| Formula | Case | Theory | Remark | Core-level Hf 4f7/2 binding energy (from the vacuum level of the adsorbate-free surface, calibrated to one measured line) [eV] |
|---|---|---|---|---|
| amine-functionalized monoclinic HfO₂(001) bearing 3.8 bridging NH₂ and 3.8 bridging OH groups per square nanometer | surface Hf atom (bonded to 5 O and N, and to S of the adsorbate; 1.2 Å below the adsorbate-free surface's top heavy atom) beside intact adsorbed EtSH, coverage 0.95 × 10¹⁴ cm⁻² | PBEsol ΔSCF on r2SCAN+rVV10 geometries | its lab check passed, but had no case like this; the surface is metastable, as it has a lower form; its calibration, in a metal, may not carry over; less sure for a transition metal in a compound | 20.22 |